Computed values

DFT-PBE predicts that S substituting for Cl (site 1 of 3) in K6Cl5Br (C2/m) (20% S) has a net μ_spin per cell of 1 Bohr magnetons and a largest atomic spin magnetic moment of 0.801 Bohr magnetons. rev-vdW-DF2 predicts that SnSb2Te4 (R-3m) (remark: doubtful: the gap is so narrow that the bands may be crossed or inverted) has a theoretical band gap of 0.09 eV. DFT-PBEsol predicts that a (10-10)-oriented slab of cadmium selenide (about 11 Å thick, with Te for the outermost Se) has an E_vac − E_CBM of 4.24 eV. PET-MAD-S 1.6 (machine-learned potential) gives SnSi2CGe2 (P3m1) a heat of formation of 0.24 eV atom⁻¹.